Calculated properties

r2SCAN+D3(BJ) gives an ultrathin sheet of monoclinic TiPtSe3Te (Pm, #6) (2 layers) an energy of cleavage of 0.46 J m-2.
PET-MAD-S 1.6 (machine-learned potential) gives Al4In2PAs5 (Pm) a polycrystalline shear modulus in the Voigt-Reuss-Hill approximation of 34.82 GPa, an E_Hill of 88.66 GPa, a max. Γ phonon freq. (computed cell) of 403.0 cm⁻¹, a ΔH_mix relative to In6PAs5 (Pm) and Al6PAs5 (Pm) of 14.24 meV/atom, a VRH Poisson's ratio of 0.273 and a Vickers hardness (empirical model) of 5.258 GPa.